First-principles data

Within DFT (PBEsol), CdGeN$_2$ (space group P3m1, No. 156) is found to have a cell length a of 3.275 angstrom, a c lattice constant of 5.775 angstrom, a mass per unit volume of 6.594 g/cm^3, an average nearest-neighbor distance ⟨d$_{NN}$⟩ of 1.924 angstrom and a mean Ge NN distance of 1.757 angstrom.
hcp Ni (space group P63/mmc) was studied in DFT (PBE), where its cell length a equals 2.481 angstrom, its c lattice constant equals 4.089 angstrom, its mass per unit volume equals 8.943 g/cm^3, its average nearest-neighbor distance ⟨d$_{NN}$⟩ equals 2.481 angstrom and its average distance from Ni to its 12 nearest neighbors equals 2.489 angstrom. In experiments on it, a = 2.5, c = 4.09 Å (α, hcp). In experiments on Ni (Fm-3m), the density is 8890 kg/m³ (298 K, 99.6% Ni).
Within DFT (PBE), Cd$_3$ZnS$_2$Se$_2$ (space group Pm, No. 6) is found to have a cell length a of 6.905 angstrom, a cell parameter along the b axis of 4.183 angstrom, a c lattice constant of 7.281 angstrom, a mass per unit volume of 4.932 g/cm^3, an average nearest-neighbor distance ⟨d$_{NN}$⟩ of 2.514 angstrom and a conventional unit cell angle β of 90.05 degrees.
A two-dimensional structure of Ga$_2$SeS was studied in PBE+D3(BJ), where its cell length a equals 3.680 angstrom, its average nearest-neighbor distance ⟨d$_{NN}$⟩ equals 2.411 angstrom and its thickness between the outermost atoms equals 4.726 angstrom.
A two-dimensional structure of Sb$_2$SeTe$_2$ (parallel bilayer, Te-on-Se stacking) was studied in PBE+D3(BJ), where its cell length a equals 4.156 angstrom, its average nearest-neighbor distance ⟨d$_{NN}$⟩ equals 2.947 angstrom, its thickness between the outermost atoms equals 18.14 angstrom and its interlayer separation d (center to center) equals 10.85 angstrom.
A sheet of Bi2SeTe2 was studied in r²SCAN+D3(BJ), where its cell length a equals 4.294 angstrom, its average nearest-neighbor distance ⟨d$_{NN}$⟩ equals 3.017 angstrom and its thickness between the outermost atoms equals 7.410 angstrom.
Within DFT (r2SCAN), WGeSi (space group Cmmm, No. 65) is found to have a cell length a of 4.628 angstrom, a cell parameter along the b axis of 7.989 angstrom, a c lattice constant of 4.624 angstrom, a mass per unit volume of 11.06 g/cm^3, an average nearest-neighbor distance ⟨d$_{NN}$⟩ of 2.623 angstrom and an average distance from W to its 10 nearest neighbors of 2.663 angstrom.
A two-dimensional structure of TiSSe (parallel bilayer, Se-on-Ti stacking) was studied in PBE+D3(BJ), where its cell length a equals 3.419 angstrom, its average nearest-neighbor distance ⟨d$_{NN}$⟩ equals 2.454 angstrom, its thickness between the outermost atoms equals 9.006 angstrom and its interlayer separation d (center to center) equals 6.005 angstrom.
Within rev-vdW-DF2, Ge4SSeTe2 (space group Pm, monoclinic) is found to have a cell length a of 4.540 angstrom, a cell parameter along the b axis of 3.996 angstrom, a c lattice constant of 11.20 angstrom, a mass per unit volume of 5.368 g/cm^3, an average nearest-neighbor distance ⟨d$_{NN}$⟩ of 2.628 angstrom and a conventional unit cell angle β of 90.54 degrees.
Within PBE+D3(BJ), a two-dimensional structure of HfSe$_2$ (2L, parallel orientation, Se eclipsing Se) is found to have a cell length a of 3.724 angstrom, an average nearest-neighbor distance ⟨d$_{NN}$⟩ of 2.669 angstrom, a thickness between the outermost atoms of 9.863 angstrom and an interlayer separation d (center to center) of 6.696 angstrom.
Within DFT (r2SCAN), WC-type NbN (space group P-6m2) is found to have a cell length a of 2.953 angstrom, a c lattice constant of 2.876 angstrom, a mass per unit volume of 8.174 g/cm^3, an average nearest-neighbor distance ⟨d$_{NN}$⟩ of 2.230 angstrom and an average distance from N to its 6 nearest neighbors of 2.230 angstrom. In experiments on NbN (P-6m2), a = 2.95, c = 2.772 Å (WC type, N-deficient, NbN0.80-NbN0.90). In experiments on NbN (fcc, Fm-3m), the density is 8.4 g/cm³ (298 K).
Within DFT (PBE), Ba$_4$TeSe$_3$ (space group Pm-3m, No. 221) is found to have a cell length a of 6.785 angstrom, a mass per unit volume of 4.858 g/cm^3, an average nearest-neighbor distance ⟨d$_{NN}$⟩ of 3.392 angstrom and an average distance from Ba to its 6 nearest neighbors of 3.392 angstrom.
CrS$_2$ (space group I-42d, No. 122) was studied in DFT (PBE), where its cell length a equals 5.512 angstrom, its c lattice constant equals 9.732 angstrom, its mass per unit volume equals 2.609 g/cm^3, its average nearest-neighbor distance ⟨d$_{NN}$⟩ equals 2.179 angstrom and its average distance from Cr to its 4 nearest neighbors equals 2.179 angstrom.
A two-dimensional structure of BiSbSeTe$_2$ (double layer, interlayer rotation 180°, Te at the Se top site) was studied in PBE+D3(BJ), where its cell length a equals 4.218 angstrom, its average nearest-neighbor distance ⟨d$_{NN}$⟩ equals 2.975 angstrom, its thickness between the outermost atoms equals 18.35 angstrom and its interlayer separation d (center to center) equals 10.99 angstrom.
Within PBE+D3(BJ), a two-dimensional structure of PtSe$_2$ (parallel bilayer, Se-on-Pt stacking) is found to have a cell length a of 3.707 angstrom, an average nearest-neighbor distance ⟨d$_{NN}$⟩ of 2.516 angstrom, a thickness between the outermost atoms of 8.221 angstrom and an interlayer separation d (center to center) of 5.571 angstrom.
A two-dimensional structure of WTe$_2$ was studied in rev-vdW-DF2, where its cell length a equals 3.536 angstrom, its average nearest-neighbor distance ⟨d$_{NN}$⟩ equals 2.732 angstrom and its thickness between the outermost atoms equals 3.631 angstrom.